Calculated properties

zircon-type hafnium(IV) silicate, phosphorus-vacancy pair (P_Si–V_Si), charge 0, C1 symmetry, local vibrational mode: the 2nd highest of 2 by r²SCAN (remark: may lie within the host's longitudinal optical band) -> mode kinetic energy fraction on the defect P 0.23, mode kinetic energy fraction on O at 1.54 Å from the defect P atom (higher value of 2 such neighbors) 0.11, fraction of the mode's kinetic energy on one O atom 1.53 Å from the defect P atom 0.10, fractional contribution to the mode's kinetic energy from the smaller contributor of 2 oxygen atoms 1.54 Å from the defect's phosphorus 0.09, fraction of the mode's kinetic energy on one O atom 1.55 Å from the defect P atom 0.04, mode kinetic energy fraction on the defect O 0.04
indium monophosphide, phosphorus-tin pair (P_In–Sn_In), charge +1, Cs symmetry, local vibrational mode: the highest of 11 by r²SCAN -> mode kinetic energy fraction on the defect P 0.52, mode kinetic energy fraction on the largest contributor of the 3 P neighbors 2.26 Å from the defect's P 0.26, 2nd largest fractional contribution to the kinetic energy of the mode among the 3 phosphorus atoms 2.26 Å from the defect's phosphorus atom 0.14, mode kinetic energy fraction on the 3rd largest contributor of the 3 P neighbours 2.26 Å from the defect's P 0.05, tilt of the defect P atom's oscillation direction away from ⟨110⟩ 16 deg
bixbyite diindium trioxide, aluminum-silicon pair (Al_In–Si_In), charge +1, C1 symmetry, local vibrational mode: the 4th highest of 8 found about its light atoms, mainly a stretch of O-Si by r²SCAN (remark: the structure may be metastable in r2SCAN; the defect has a further local mode, which wasn't calculated) -> fraction of the mode's kinetic energy on one O atom 1.70 Å from the defect Si atom 0.41, mode kinetic energy fraction on the defect Si 0.21, fraction of the mode's kinetic energy on one O atom 1.67 Å from the defect Si atom 0.16, fraction of the mode's kinetic energy on one O atom 1.84 Å from the defect Al atom 0.09, fraction of the mode's kinetic energy on one O atom 1.69 Å from the defect Si atom 0.02, tilt of the defect Si atom's oscillation direction away from ⟨100⟩ 27 deg
4H-carborundum, arsenic-carbon pair (As_Si–C_i), 4H polytype, charge -1, C1 symmetry, local vibrational mode: the 2nd highest of 2 by r²SCAN -> mode kinetic energy fraction on the defect C 0.46, squared amplitude of the mode's normalized mass-weighted eigenvector on one C atom 1.45 Å from the defect's C 0.32, kinetic energy distribution (KED) fraction for one carbon atom in the vicinity of the defect 0.07, fraction of the mode's kinetic energy on one As atom 1.74 Å from the defect C atom 0.03, angle of the mode eigenvector to the crystallographic c axis at the defect's carbon atom 59 deg
gallium monoarsenide, nitrogen-zinc pair (N_As–Zn_Ga), charge -1, C3v symmetry, local vibrational mode: the 2nd highest of 2 by r²SCAN -> mode kinetic energy fraction on the defect N 0.94, tilt of the defect N atom's oscillation direction away from ⟨111⟩ 0 deg
cubic boron nitride, native boron interstitial, charge 0, C2v symmetry, local vibrational mode: the 3rd highest of 3 by r²SCAN (remark: may lie within the host's longitudinal optical band) -> mode kinetic energy fraction on the defect B 0.44, squared amplitude of the mode's normalized mass-weighted eigenvector on one B atom 1.54 Å from the defect's B 0.26, squared amplitude of the mode's normalized mass-weighted eigenvector on one B atom 1.55 Å from the defect's B 0.23, tilt of the defect B atom's oscillation direction away from ⟨110⟩ 0 deg
alpha-aluminum(III) oxide, carbon-chlorine pair (C_Al–Cl_O), charge +1, C1 symmetry, local vibrational mode: the highest of 3, mainly a stretch of O-C by r²SCAN -> mode kinetic energy fraction on the defect C 0.68, fraction of the mode's kinetic energy on one O atom 1.36 Å from the defect C atom 0.25, angle of the mode eigenvector to the crystallographic c axis at the defect's carbon atom 61 deg
HfO2 (Pca21), C on O's site next to interstitial H, charge +1, at a 3-fold site of O, C1 symmetry, local vibrational mode: the 3rd highest of 4, a bend or wag of H across its bond to C by r²SCAN -> mode kinetic energy fraction on the defect H 0.54, mode kinetic energy fraction on the defect C 0.41